| Crystal | Space group | Case | Theory | Result |
|---|---|---|---|---|
| PbDy2Si2S8 | C2/c | temperature: 300 | Boltzmann equation in r²SCAN | mode-averaged phonon linewidth normalized by frequency at room temperature with the r2SCAN meta-GGA 12.7 % |
| LiLaF4 | I41/a | - | DFT-r2SCAN | mode-averaged phonon linewidth normalized by frequency at room temperature with the r2SCAN meta-GGA 3.0 %; phonon thermal conductivity κ_ph in the direction where it is highest, from the Boltzmann equation with r2SCAN at room temperature 3.83 W/(m·K); phonon MFP at 50% of cumulative κ_L at room temperature from the Boltzmann transport equation with r2SCAN 31.4 nm; isotope-pure κ_ph at room temperature, averaged over directions (BTE, r2SCAN) 3.22 W/(m·K); four-phonon scattering fraction for heat-carrying modes at room temperature from the Boltzmann transport equation with r2SCAN 10 % |